{"formula": "stronalsite (Na2SrAl4Si4O16)", "xc": "r2SCAN", "total magnetic moment per atom [Bohr magnetons per atom]": 0.00}
{"formula": "monoclinic K4CdO3", "sg": "Cc", "xc": "r2SCAN+rVV10", "total magnetic moment per atom [Bohr magnetons per atom]": 0.00}
{"formula": "tetragonal ordered Hf0.5Ti0.5Al3", "sg": "P4/mmm", "xc": "r2SCAN", "total magnetic moment per atom [Bohr magnetons per atom]": 0.00}
{"formula": "tetragonal Li2LaGe2", "sg": "I4/mmm", "xc": "r2SCAN", "total magnetic moment per atom [Bohr magnetons per atom]": 0.00}
{"formula": "monoclinic Sr2HgSe3", "sg": "Cc", "xc": "r2SCAN+rVV10", "total magnetic moment per atom [Bohr magnetons per atom]": 0.00}
{"formula": "Ca3Pd2Al9", "sg": "Immm", "xc": "r2SCAN+rVV10", "total magnetic moment per atom [Bohr magnetons per atom]": 0.00}
{"formula": "Ca7Ag16PdTe16", "sg": "C2/m", "xc": "HSEsol", "total magnetic moment per atom [Bohr magnetons per atom]": 0.00}
{"formula": "orthorhombic Mn2Co2GaGe", "sg": "Pmc21", "xc": "r2SCAN", "remark": "the magnetic order is undecided", "total magnetic moment per atom [Bohr magnetons per atom]": 1.49}
{"formula": "BaCa2MgSi2O8", "sg": "P-3", "xc": "r2SCAN", "total magnetic moment per atom [Bohr magnetons per atom]": 0.00}
{"formula": "rhombohedral Cs4SrH6", "sg": "R-3c", "xc": "HSE06", "total magnetic moment per atom [Bohr magnetons per atom]": 0.00}
{"formula": "Ti3SnC2 MAX phase", "sg": "P63/mmc", "xc": "r2SCAN+rVV10", "total magnetic moment per atom [Bohr magnetons per atom]": 0.00}
{"formula": "cubic Co7Pd24Pb", "sg": "Pm-3m", "xc": "r2SCAN", "total magnetic moment per atom [Bohr magnetons per atom]": 0.69}